DFT results

formula; symmetry; functional; net spin moment [μB per atom]
K4CdAs2 (potassium cadmium arsenide); R-3m, #166; r2SCAN+rVV10; 0.0